compound, space group, case, theory, result
ordered In0.5Ga0.5S0.75Se0.25, "Cm, monoclinic", "+3% equibiaxial strain in (100), other strain components zero", rVV10, strain energy 13.41 meV per atom; average in-plane stress (tensile positive) 2.597 GPa
Ca2SrAs2, "P-3m1, trigonal", -, r2SCAN+D3(BJ)-ATM, electron effective mass m* 0.71 mₑ
Ge3BiGaTe6, "R3m, rhombohedral", -, HSE, computed E_gap 0.0 eV
Al2In, "I4/mmm, tetragonal", -, r²SCAN, formation energy from the elements 0.2 eV atom⁻¹